Computed values

Within PET-OMat-S (machine-learned potential), orthorhombic GaRu2LuC in Cmcm, No. 63 is found to have a bulk elastic modulus of 153 GPa.